Task: estimate the r²SCAN ΔSCF on r²SCAN+rVV10 geometries result for a C atom (in a molecule with no bond to the surface; bonded to H, N and C; one of 2 alike) of intact adsorbed pyrrole on low-cristobalite SiO2 (101) facet terminated by single silanols at 4.9/nm² (at a coverage of 0.61/nm²) (remark: its lab check passed, but had no case like this).
Answer: core-level C 1s binding energy (from the vacuum level of the adsorbate-free surface, calibrated to one measured line) 290.63 eV

Q: What does PBEsol ΔSCF on r²SCAN+rVV10 geometries give for a C atom (in C4F5; bonded to F and C, and to N of the surface) of reacted hexafluorobutadiene (split into C4F5 (on N) and F (on Si)) on a-Si3N4 with 4.3 NH2 sites and 4.3 NH sites per nm² of surface (at a coverage of 0.86/nm²) (remark: its lab check passed, but had no case like this; one small patch, and a learned potential made the glass; the surface is metastable, as it has a lower form; other products may be lower)?
A: The core-level C 1s binding energy (from the vacuum level of the adsorbate-free surface, calibrated to one measured line) is 291.97 eV.

Task: estimate the r²SCAN ΔSCF on r²SCAN+rVV10 geometries result for a C atom (bonded to 3 H and C; one of 2 alike) of intact adsorbed acetylacetone (enol) on clean (10-10) surface of AlN (at a coverage of 1.08/nm²) (remark: its lab check passed, but had no case like this; at best metastable, as a reacted form is lower).
Answer: core-level C 1s binding energy (from the vacuum level of the adsorbate-free surface, calibrated to one measured line) 290.08 eV

Q: What does RPBE ΔSCF on r²SCAN+rVV10 geometries give for a C atom (bonded to 2 H and C, and to 2 Ru of the surface) of intact adsorbed (2,4-dimethylpentadienyl)(ethylcyclopentadienyl)ruthenium on Ru(0001) (clean surface) (at a coverage of 0.99/nm²) (remark: its lab check passed, but had no case like this; partly dissociated, with a bond stretched by over 18%)?
A: The core-level C 1s binding energy (from the Fermi level, calibrated to one measured line) is 284.36 eV.

Q: What does r²SCAN ΔSCF on r²SCAN+rVV10 geometries give for a C atom (in C2H6N; bonded to 3 H and N; one of 2 alike) of the adsorbed product of the step Hf(NMe2)4 → Hf(NMe2)3* + NMe2* on Mo(110) (clean surface) (at a coverage of 0.89/nm²) (remark: its lab check passed, but had no case like this; the product may have lower forms)?
A: The core-level C 1s binding energy (from the Fermi level, calibrated to one measured line) is 285.45 eV.

Task: estimate the HSE06 ΔSCF on r²SCAN+rVV10 geometries result for a C atom (in C2H5O; bonded to 2 H, O and C) of reacted EtOH (split into C2H5O (on Hf) and H (on O)) on bare m-HfO2(001) surface (at a coverage of 0.95/nm²) (remark: its lab check passed, but had no case like this; the surface is metastable, as it has a lower form; other products may be lower).
Answer: core-level C 1s binding energy (from the vacuum level of the adsorbate-free surface, calibrated to one measured line) 291.83 eV

Q: What does PBEsol ΔSCF on r²SCAN+rVV10 geometries give for a C atom (bonded to 3 H and C) of gaseous (ethyldimethylamine)trihydridoaluminium (AlH3(NEtMe2)) (isolated molecule) (remark: its lab check passed, but lacked some of these elements)?
A: The core-level C 1s binding energy (from the vacuum level, calibrated to one measured line) is 290.97 eV and the core-level C 1s binding-energy shift (relative to C bonded to 4 H in gaseous CH4) is 0.13 eV.

Q: What does HSE06 ΔSCF on r²SCAN+rVV10 geometries give for a C atom (bonded to 3 H and C; one of 4 alike) of gaseous tetraethoxysilane (Si(OEt)4) (isolated molecule)?
A: The core-level C 1s binding energy (from the vacuum level, calibrated to one measured line) is 290.44 eV and the core-level C 1s binding-energy shift (relative to C bonded to 4 H in gaseous CH4) is -0.40 eV.

Q: What does r²SCAN ΔSCF on r²SCAN+rVV10 geometries give for a C atom (bonded to 2 C and N, and to W of the surface) of intact adsorbed aniline on W(110) (clean surface) (at a coverage of 0.88/nm²) (remark: its lab check passed, but had no case like this)?
A: The core-level C 1s binding energy (from the Fermi level, calibrated to one measured line) is 285.80 eV.

Q: What does PBEsol ΔSCF on r²SCAN+rVV10 geometries give for a C atom (in C2H5; bonded to 2 H and C, and to Si of the surface) of reacted GaEt3 (split into C4H10Ga (on Si) and C2H5 (on Si)) on adsorbate-free Si(100) with buckled Si-Si dimers in a p(2×2) arrangement (at a coverage of 0.85/nm²) (remark: its lab check passed, but had no case like this; other products may be lower)?
A: The core-level C 1s binding energy (from the vacuum level of the adsorbate-free surface, calibrated to one measured line) is 289.22 eV.

Task: estimate the RPBE ΔSCF on r²SCAN+rVV10 geometries result for a C atom (in C4MoO4; bonded to O and Mo; one of 2 alike) of reacted Mo(CO)6 (split into C4MoO4 (on Rh) and 2 × CO (on Rh)) on Rh(111) (clean surface) (at a coverage of 1.01/nm²) (remark: its lab check passed, but had no case like this; other products may be lower).
Answer: core-level C 1s binding energy (from the Fermi level, calibrated to one measured line) 284.97 eV

Task: estimate the RPBE ΔSCF on r²SCAN+rVV10 geometries result for a C atom (bonded to O and Co; one of 6 alike) of intact adsorbed dicobalt hexacarbonyl tert-butylacetylene on (2×2)-O_fcc/Ir(111) at θ_O = 0.25 (at a coverage of 0.98/nm²) (remark: its lab check passed, but had no case like this; at best metastable, as a reacted form is lower).
Answer: core-level C 1s binding energy (from the Fermi level, calibrated to one measured line) 286.31 eV

Q: What does RPBE ΔSCF on r²SCAN+rVV10 geometries give for a C atom (bonded to 3 H and S) of gaseous methanesulfonic acid (MeSO3H) (molecule in isolation)?
A: The core-level C 1s binding energy (from the vacuum level, calibrated to one measured line) is 292.01 eV and the core-level C 1s binding-energy shift (relative to C bonded to 4 H in gaseous CH4) is 1.17 eV.

Task: estimate the HSE06 ΔSCF on r²SCAN+rVV10 geometries result for a C atom (bonded to H and 2 C) of intact adsorbed acetylacetone (enol) on bare m-ZrO2(-111) surface (at a coverage of 0.75/nm²) (remark: its lab check passed, but had no case like this; at best metastable, as a reacted form is lower).
Answer: core-level C 1s binding energy (from the vacuum level of the adsorbate-free surface, calibrated to one measured line) 288.68 eV

Q: What does r²SCAN ΔSCF on r²SCAN+rVV10 geometries give for a C atom (in CO; bonded to O, and to 2 Si and Ti of the surface) of reacted CoCp(CO)2 (split into C5H5Co (on Si and Ti), CO (on Ti) and CO (on Si and Ti)) on bare TiSi2 (001) substrate (C54 phase) (at a coverage of 0.64/nm²) (remark: its lab check passed, but had no case like this; the thin slab distorts; the surface is metastable, as it has a lower form; other products may be lower)?
A: The core-level C 1s binding energy (from the Fermi level, calibrated to one measured line) is 283.80 eV.

Task: estimate the r²SCAN ΔSCF on r²SCAN+rVV10 geometries result for a surface C atom (bonded to 4 C; 0.7 Å below the surface's top heavy atom; one of 16 alike) of bare diamond(100), with symmetric dimers (2×1).
Answer: core-level C 1s binding energy (from the vacuum level, calibrated to one measured line) 290.90 eV, core-level C 1s binding-energy shift (relative to the substrate's own line) -0.05 eV, initial-state part of the C 1s shift (relative to the substrate's own line) -0.06 eV and final-state (screening) part of the C 1s shift (relative to the substrate's own line) 0.01 eV

Task: estimate the RPBE ΔSCF on r²SCAN+rVV10 geometries result for a C atom (in CH3; bonded to 3 H, and to 2 Ru of the surface) of reacted SiHMe3 (split into C2H6Si (on Ru), H (on Ru) and CH3 (on Ru)) on clean (110) surface of RuAl (at a coverage of 1.00/nm²) (remark: its lab check passed, but had no case like this; other products may be lower).
Answer: core-level C 1s binding energy (from the Fermi level, calibrated to one measured line) 283.82 eV

Q: What does HSE06 ΔSCF on r²SCAN+rVV10 geometries give for a C atom (bonded to 3 H and C) of intact adsorbed Pt(MeCp)Me3 on clean α-Al2O3(0001) (at a coverage of 0.73/nm²) (remark: its lab check passed, but had no case like this)?
A: The core-level C 1s binding energy (from the vacuum level of the adsorbate-free surface, calibrated to one measured line) is 290.15 eV.